| crystal | space group | case | method | remark | result |
|---|---|---|---|---|---|
| α-alumina | - | iron in an interstitial position (Fe_i) | r2SCAN with HSE06 band edges | further charges may be stable | unpaired-electron count n_unp at a net charge of +4 2; unpaired-electron count n_unp at a net charge of +3 1; unpaired-electron count n_unp at a net charge of +2 0.00; unpaired-electron count n_unp at a net charge of +1 3; unpaired-electron count n_unp at a net charge of 0 2; unpaired-electron count n_unp at a net charge of -2 2 |
| AgZnInSe3 | Cm | Zn vacancy | r2SCAN+rVV10 with HSE06 band edges | further charges may be stable | unpaired-electron count n_unp at a net charge of -1 1; unpaired-electron count n_unp at a net charge of -2 0.00 |
| Ba2CaAl2As4 | C2/m | magnesium atom occupying an aluminum lattice site (MgAl) | r2SCAN+rVV10 with HSE06 band edges | - | unpaired-electron count n_unp at a net charge of 0 1; unpaired-electron count n_unp at a net charge of -1 0.00 |
| Rb2WO4 | C2/m | F on O's site, site 4i at 0.41 0 0.65 | r2SCAN with HSE06 band edges | - | unpaired-electron count n_unp at a net charge of +1 0.00; unpaired-electron count n_unp at a net charge of 0 1; unpaired-electron count n_unp at a net charge of -1 0.00 |